Compound & Symmetry & Functional & Bulk modulus [GPa] \\
\hline
InGa5Te4 & Cm & MACE-MPA-0 (machine-learned potential) & 27 \\
CdCu₂Mg & Fm3̄m & PET-OMAD-S (machine-learned potential) & 87 \\
Y₂C₃N₆ & C2/m & PBEsol & 109 \\
HfZnCu₂Se₄ & I4̄2m & MACE-MPA-0 (machine-learned potential) & 59 \\